First-principles data

Compound; Case; Functional; Remark; Principal ²⁹Si hyperfine value (smallest in size) [MHz]; Principal ²⁹Si hyperfine value (middle in size) [MHz]; Principal ²⁹Si hyperfine value (largest in size) [MHz]
silicon; Se_Si-Ge_Si associate, charge +1, spin 1/2, about C3v symmetry, nucleus: Si with 4 Si at 2.35 to 2.36 Å, 3.67 Å from the atom with the most spin, mean of 3 alike; HSE06 hybrid DFT; "probably depends on the cell's size; the isotropic part lacks core polarization"; -9.46; -10.3; -11.7